DFT results

Q: What does r2SCAN give for PbInAlF6 (space group P312, No. 149) (remark: doubtful)?
A: The average electron effective mass is 1.71 m₀.

Task: estimate the rev-vdW-DF2 result for N (space group P63/mmc).
Answer: average electron effective mass 1.81 m₀

Q: What does PBEsol give for MgCdZn4Se6 (space group P3m1)?
A: The average electron effective mass is 0.10 m₀.

Task: estimate the WC result for orthorhombic MgSiN2 (space group Pna21, No. 33).
Answer: average electron effective mass 0.37 m₀

Q: What does SOGGA give for BeAg2GeS4 (space group I-4, No. 82)?
A: The average electron effective mass is 0.20 m₀.

Task: estimate the rVV10 result for C3H5P3O8 (space group Cmc21, No. 36).
Answer: average electron effective mass 1.29 m₀

Task: estimate the HSE06 result for MgHg2SSe2 (space group Cmc21, No. 36).
Answer: average electron effective mass 0.12 m₀

Task: estimate the rVV10 result for C4H20Cl6Ir2O6 (space group P-1) (+1.6% biaxial strain in the (001) plane, other dimensions held) (remark: doubtful).
Answer: average electron effective mass 3.54 m₀

Task: estimate the HSE06 result for RbKCu4Cl4I2 (space group Pm, No. 6) (+1.5% biaxial strain in the (100) plane).
Answer: average electron effective mass 0.37 m₀

Task: estimate the r²SCAN+D3(BJ) result for TeSO4 (space group C2/c, No. 15) (at 8 GPa).
Answer: average electron effective mass 0.94 m₀

Q: What does mTASK give for ScTlSe2O8 (space group P-3m1, No. 164)?
A: The average electron effective mass is 1.02 m₀.

Q: What does WC give for orthorhombic Sr2Si?
A: The average electron effective mass is 0.15 m₀.